When cubic ZrO2 [Fm-3m] is calculated with GGA-PBEsol (remark: without LO-TO splitting), the highest phonon wavenumber at q = 0 (without LO–TO splitting) is 564 cm⁻¹. When ZrO2 (monoclinic, P21/c) is measured, the highest zone-centre phonon is 757 cm⁻¹ (highest Raman-active mode, Raman spectroscopy).
When Pt3Si7 (platinum silicide) [Im-3m] is calculated with SevenNet-0 (machine-learned potential) (remark: without LO-TO splitting), the highest phonon wavenumber at q = 0 (without LO–TO splitting) is 408 cm⁻¹.
When VRe3P4 [Pmm2] is calculated with PET-OMat-S (machine-learned potential) (remark: without LO-TO splitting), the highest phonon wavenumber at q = 0 (without LO–TO splitting) is 471 cm⁻¹.
When D022 tantalum trialuminide (+2% uniaxial strain along [110], other dimensions held) is calculated with PET-OMat-S (machine-learned potential) (remark: without LO-TO splitting), the highest phonon wavenumber at q = 0 (without LO–TO splitting) is 351 cm⁻¹.